Simulation summary

We ran TM on a two-dimensional (2D) nanosheet of Zr₂SSe₂Te (space group #8) (number of layers: 2) and found that its density of states within about 0.2 eV of the Fermi level is 0.093 states/eV per atom. We ran r2SCAN meta-GGA on a (1 1 0)-oriented surface of Co₄WTi₅ (space group #123) (8.5 Å thin film) and found that its density of states within about 0.2 eV of the Fermi level is 0.842 states/eV per atom. We ran DFT (PBEsol) on a (1 0 0)-oriented surface of Zr₂Sb (space group #139) (4.1 Å thin film) and found that its density of states within about 0.2 eV of the Fermi level is 1.262 states/eV per atom. We ran DFT (PBEsol) on the (010) surface of HfZr3S6 (space group C2/m) (21.3 Å film) and found that its density of states within about 0.2 eV of the Fermi level is 0.349 states/eV per atom. When a (0 1 0)-oriented surface of In₆YLa₅ (space group #71) (7.7 Å thin film) is calculated with DFT (PBEsol), the density of states within about 0.2 eV of the Fermi level is 0.985 states/eV per atom. When a (1 0 0)-oriented surface of Ti₂Se (space group #12) (6.9 Å thin film) is calculated with r2SCAN+SOC, the density of states within about 0.2 eV of the Fermi level is 1.170 states/eV per atom. We ran DFT (PBEsol) on the (100) surface of Ga8Sn (space group I4/mmm) (8.7 Å film) and found that its density of states within about 0.2 eV of the Fermi level is 0.458 states/eV per atom. We ran HSE12 on the (11-20) surface of HfTi3C2N2 (space group R3m) (7.7 Å film) and found that its density of states within about 0.2 eV of the Fermi level is 0.223 states/eV per atom. We ran HSE06 hybrid DFT on a (112̄0)-oriented surface of η-Ti₃N₂ (6.0 Å thin film) and found that its density of states within about 0.2 eV of the Fermi level is 0.537 states/eV per atom. When a (001) film of Au4Ag3In2 (about 8 Å thick (on the ordered crystal's own axes), with Ni for the outermost Ag) is calculated with DFT-LDA, the density of states within about 0.2 eV of the Fermi level is 0.555 states/eV per atom. When a (0 1 0)-oriented surface of GaZn₃Cu (space group #63) (11.5 Å thin film) is calculated with DFT (PBEsol) (remark: doubtful), the density of states within about 0.2 eV of the Fermi level is 0.331 states/eV per atom. We ran HISS on a (101̄0)-oriented surface of InAu₃Mg₄ (space group #166) (5.4 Å thin film) (remark: doubtful: the cells may differ in a second way, such as a distortion that only some of them made, so their differences needn't come from the stated change) and found that its density of states within about 0.2 eV of the Fermi level is 0.330 states/eV per atom.